{"compound": "AuCuPbSe4Zn", "space_group": "I-4", "method": "PET-MAD-S 1.6 (machine-learned potential)", "shear modulus (Hill average) [GPa]": 14.94, "Young's modulus (Hill average) [GPa]": 40.93, "elastic constant C11 [GPa]": 62.53, "elastic constant C12 [GPa]": 48.65, "elastic constant C13 [GPa]": 46.13, "elastic constant C33 [GPa]": 62.86}